C16H11NO2 in P-1, No. 2 by r²SCAN+rVV10 → EFG Vzz (N) -7.59 ×10²¹ V/m², asymmetry parameter η of the N EFG tensor 0.06, modulus of the nitrogen nuclear quadrupole coupling e²Qq/h 3.75 MHz, highest N NQR frequency 2.87 MHz
CaEu2NbO6 in P21/c, No. 14 by r2SCAN → EFG Vzz (Ca) -1.10 ×10²¹ V/m², asymmetry parameter η of the Ca EFG tensor 0.50, modulus of the calcium nuclear quadrupole coupling e²Qq/h 1.08 MHz, highest Ca NQR frequency 0.226 MHz, EFG Vzz (Nb) -2.59 ×10²¹ V/m², asymmetry parameter η of the Nb EFG tensor 0.81